Computed values

boron nitride [No. 216], S_N–O_N center, charge +1, spin 1/2, about Cs symmetry, nucleus: B with 2 N at 1.47 Å and 1 S at 1.70 Å, with the most spin by DD-PBE0 on HSE06 geometries (remark: this charge is never the stable one) → isotropic ¹¹B hyperfine coupling constant 59.8 MHz, dipolar hyperfine coupling T of ¹¹B (A∥ = a_iso + 2T) 38.2 MHz, e²qQ/h for ¹¹B -0.88 MHz, net spin within the atom's Voronoi cell 0.447 electrons